Computed values

B substituting for Zn in a sheet of ZnMoO4 (1 in 6) was studied in PBEsol (remark: doubtful: the cell isn't fully relaxed), where its ionization potential (IP) equals 4.93 eV. the ZrMgO3(10-11) surface (space group R-3) (thickness t = 8.8 Å) was studied in LDA, where its ionization potential (IP) equals 6.68 eV.